Simulation summary

crystal & space group & case & functional & remark & result \\
\hline
Pb$_{4}$S$_{2}$SeTe & No. 6 & - & DFT-PBE & doubtful: it includes the strain energy of another functional's geometry & formation energy per atom -0.45 eV/atom \\
Sb$_{2}$SeTe$_{2}$ & - & free-standing 2D crystal, two layers, turned 180°, Se over Sb & DFT (LDA) & doubtful & CBM depth below vacuum 4.39 eV \\